DFT results

compound & space group & theory & formation energy [eV atom⁻¹] \\
\hline
Zn$_3$GeO$_4$ & P2$_1$2$_1$2$_1$ & DFT (r2SCAN) & -1.56 \\
Ca$_4$Ti$_3$VN$_8$ & P4mm & DFT (r2SCAN) & -1.56 \\
Sc$_4$Sn$_3$O$_{12}$ & P$\bar{1}$ & r²SCAN+rVV10 & -2.96 \\
YSe$_2$F & P2$_1$/c & r²SCAN+rVV10 & -2.15 \\
SrMn3HfN5 & Cmcm & hybrid DFT (HSE06) & -0.75 \\
NiFeHfO5 & Pna21 & r²SCAN+U & -2.25 \\
BaAu & Fm$\bar{3}$m & DFT (r2SCAN) & -0.76 \\
BaGe2O4 & P21/c & DFT (r2SCAN) & -2.15 \\
Ti$_2$Si$_2$O$_7$ & P$\bar{1}$ & r²SCAN+U & -3.15 \\
BeH(BH$_4$) & C222$_1$ & DFT (r2SCAN) & -0.07 \\
Ru$_3$AlSb$_4$ & P2/m & r²SCAN+rVV10 & -0.32 \\
RhMo$_2$Te$_4$ & P1 & r²SCAN+rVV10 & -0.33 \\
Zr$_2$SiSe$_6$ & P2$_1$/c & r²SCAN+rVV10 & -1.21 \\
Mn5Al2Si3 & I4/mmm & DFT (r2SCAN) & -0.27 \\
Li$_6$O$_2$(O$_2$) & P$\bar{3}$m1 & DFT (r2SCAN) & -1.75 \\
Ca2OSe & Pmmn & DFT (r2SCAN) & -2.72 \\
Cu$_6$B$_{12}$O$_{25}$ & P1 & r²SCAN+U & -2.09 \\
Y2O2(O2) & C2/m & r²SCANh & -3.24 \\
Be6P3N & Ia-3 & DFT (r2SCAN) & -0.35 \\
Cs$_8$Cu$_6$ReF$_{18}$ & Fm$\bar{3}$m & r²SCAN+U & -2.19 \\
Ni$_2$WO$_6$ & P4$_2$/mnm & r²SCAN+U & -1.45 \\
AgZnBSe3 & P21 & r²SCAN+rVV10 & -0.35 \\
ordered BeTe$_{0.5}$Se$_{0.5}$ & I$\bar{4}$2d & r²SCAN+rVV10 & -0.68 \\
Hf2Ag3B3 & Cmcm & DFT (r2SCAN) & -0.56 \\
Zr4IrSi4 & C2/m & DFT (r2SCAN) & -1.02 \\
EuTiCr$_3$As$_5$ & R3m & DFT (r2SCAN) & -0.65 \\
tetragonal niobium oxyphosphate & - & DFT (r2SCAN) & -2.70 \\
CaCuO2 & I41/amd & r²SCAN+U & -1.98 \\
TiVN$_2$ & Fd$\bar{3}$m & DFT (r2SCAN) & -1.61 \\
HfSn$_2$O$_6$ & P2$_1$/c & r²SCAN+rVV10 & -2.56 \\
Y$_4$ZrSi & Pbcm & DFT (r2SCAN) & -0.34 \\
ZnHf$_2$O$_5$ & Cc & DFT (r2SCAN) & -3.18 \\